Simulation summary

Crystal & Space group & Functional & Energy width ΔE of the hyperbolic window [eV] & ⟨ε2^inter⟩ (800–2500 nm) \\
\hline
Zn2PdMg & Pmmn & r2SCAN meta-GGA & 0.00 & 34 \\
Al4Cu9Ca & I4/mcm & r2SCAN meta-GGA & 0.00 & 51 \\
Y3NiCu3 & C2/m & r2SCAN meta-GGA & 0.00 & 40 \\
Zn17AgZr & R3m & r2SCAN meta-GGA & 0.00 & 62 \\
Sn2Ni9Te & P4/mmm & r2SCAN meta-GGA & 0.00 & 50 \\
Ni4HoAs2 & P4_2/mnm & r2SCAN meta-GGA & 0.00 & 40 \\
GaCu2Sr2 & C2/c & r2SCAN meta-GGA & 0.00 & 37 \\
Ga2CuNi3 & P-3m1 & r2SCAN meta-GGA & 0.00 & 16 \\
Pd4CaP3 & P4/mmm & r2SCAN meta-GGA & 0.00 & 22 \\
Pt6Sr2BAs & I4mm & r2SCAN meta-GGA & 0.00 & 31 \\
IrRhNiSc & Pmmm & r2SCAN meta-GGA & 0.00 & 55 \\
Ga2PdLaGe & Imm2 & r2SCAN meta-GGA & 0.08 & 33 \\
InZnEr & P6_3/mmc & r2SCAN meta-GGA & 0.00 & 27 \\
Ga7Au2Y3 & Cmmm & r2SCAN meta-GGA & 0.00 & 38 \\
Ca4In3 & R-3m & r2SCAN meta-GGA & 0.00 & 36 \\
SnZn3Ni4 & I4/mmm & r2SCAN meta-GGA & 0.00 & 16 \\
SnRh2Ca8 & C2/m & r2SCAN meta-GGA & 0.00 & 25 \\
TaRu3 & I4/mmm & r2SCAN meta-GGA & 0.00 & 64 \\
Al3Zn4La2Ge & P-4m2 & r2SCAN meta-GGA & 0.00 & 42 \\
Zn8Mg3Sc & P3m1 & r2SCAN meta-GGA & 0.00 & 62 \\
AlFe3 & P2/m & r2SCAN meta-GGA & 0.00 & 31 \\
PtKGe2 & Cmcm & r2SCAN meta-GGA & 0.00 & 20 \\
Ca2PdIn & R3m & r2SCAN+rVV10 & 0.04 & 34 \\
Zr2RuCu & P4/mmm & r2SCAN meta-GGA & 0.00 & 31 \\
In4Pt2Pd3 & C2/m & r2SCAN meta-GGA & 0.00 & 25 \\
Ni2CoAl & I4/mmm & r2SCAN meta-GGA & 0.00 & 36 \\
InSc4GeC2 & P-6m2 & r2SCAN meta-GGA & 0.52 & 14 \\
delta-Ni3Sb & - & r2SCAN meta-GGA & 0.00 & 26 \\
ZnPt2TiLa & I-4m2 & r2SCAN meta-GGA & 0.00 & 39 \\
La3PTe2 & C2/m & r2SCAN+rVV10 & 0.00 & 10 \\
Ga3Zn5Sr2 & P-4m2 & r2SCAN meta-GGA & 0.00 & 32 \\
LaMg2Ni & Cmcm & r2SCAN meta-GGA & 0.00 & 34 \\